We ran r2SCAN meta-GGA on a film of Hf3Rh5 on CdS (10-10) and found that its interface energy E_int is 0.59 J/m2.